Calculated properties

## BaSrPt2O6 (barium strontium platinum oxide) in P21/m
hybrid DFT (HSE06) results
calculated direct band gap: 3.74 eV

## InGaAs2 (indium gallium arsenide) in Pna21
hybrid DFT (HSE06) results
calculated direct band gap: 0.90 eV
calculated band-gap energy (incl. SOC): 0.77 eV
experimental value: Ga0.5In0.5As (alloy, F-43m): band gap = 0.75 eV

## PmAlO3 (promethium aluminum oxide) in R-3c
hybrid DFT (HSE06) results
remark: 4f levels left out
calculated direct band gap: 6.06 eV

## Na6LiAl3Ge2O12 in Pc
hybrid DFT (HSE06) results
calculated direct band gap: 5.04 eV
calculated band-gap energy (incl. SOC): 5.00 eV

## BeSc2Se4 (beryllium scandium selenide) in Fd-3m
DFT (r2SCAN) results
calculated direct band gap: 0.51 eV

## wurtzite-derived zinc silicon nitride
hybrid DFT (HSE06) results
calculated direct band gap: 5.21 eV

## SrAl2S4 in Cccm
HSEsol results
calculated direct band gap: 4.88 eV
calculated band-gap energy (incl. SOC): 4.84 eV
crystal density: 2.80 g cm⁻³
energy relative to competing phases: 8 meV per atom

## intermetallic NbFeOsAl in F-43m
hybrid DFT (HSE06) results
calculated direct band gap: 0.92 eV
calculated band-gap energy (incl. SOC): 0.85 eV

## CsThCuPo3 in Cmcm
hybrid DFT (HSE06) results
calculated direct band gap: 1.53 eV
calculated band-gap energy (incl. SOC): 0.84 eV

## YScS3 (yttrium scandium sulfide) in Pnma
hybrid DFT (HSE06) results
calculated direct band gap: 2.93 eV
calculated band-gap energy (incl. SOC): 2.71 eV

## BaSr2O3 in P-3m1
hybrid DFT (HSE06) results
calculated direct band gap: 4.15 eV
calculated band-gap energy (incl. SOC): 4.10 eV

## AgCdIn2V3O12 in C2/c
hybrid DFT (HSE06) results
calculated direct band gap: 3.76 eV